DFT results

Task: estimate the r2SCAN+rVV10 result for m-Hf₀.₅Zr₀.₅O₂ (space group P21/c) with substitutional La at 12.5% and Ti at 6.25% of cation sites plus charge-compensating vacancies at 3.12% of O sites (zero stress, one Hf₁₃Zr₁₃La₄Ti₂O₆₂ special quasirandom structure (SQS)).
Answer: mean bond length of La 2.390 Å